1. BeGePAs [R3m], (11-20) surface, slab thickness = 3.8 Å: PBEsol calculated smallest direct gap 1.427 eV
2. hafnium monosilicide [C2/c]: PBE density 10.04 g/cm³, mean distance to the nearest neighbour 2.569 Å, mean distance from Hf to its 7 nearest neighbours 2.765 Å; vs experiment: HfSi (Pnma): density 10.28 g/cm³ (X-ray)
3. Ba$_{2}$ZrTiO$_{6}$ [Amm2], Ta-for-Ti substitution, 1-in-4 replacement: RPBE (remark: doubtful: the moment doesn't fit the electron count, so bands are partly filled on this k-mesh) net spin moment of the cell 0.630 μB, largest spin moment on one atom 0.184 μB
4. ScGaN$_{2}$ [Imma], neutral vacant Ga site (site 1 of 2), 32-atom simulation cell, with respect to the elemental phases: LDA (remark: doubtful: it includes the strain energy of another functional's geometry) defect formation energy 5.72 eV
5. In$_{2}$AsBi, free-standing 2D crystal: PBEsol density of states within about 0.4 eV of the Fermi level 0.263 states/eV per atom
6. Sn3PbSe3S [P4/mmm]: PET-OMat-S (machine-learned potential) shear modulus (Hill average) 22.81 GPa, Young's modulus (Hill average) 58.76 GPa, highest zone-centre vibration of the computed cell 107.0 cm⁻¹, Poisson's ratio (Hill average) 0.288, longitudinal speed of sound in a polycrystal 3.505 km/s, transverse speed of sound in a polycrystal 1.913 km/s
7. Ga$_{3}$Se$_{2}$S [Cm], free-standing 2D crystal, number of layers: 2: PBE+D3(BJ) electron affinity 3.96 eV
8. rhombohedral antimony [R-3m], (0001) surface, slab thickness = 3.7 Å: PBE+D3(BJ) surface energy 0.38 J/m2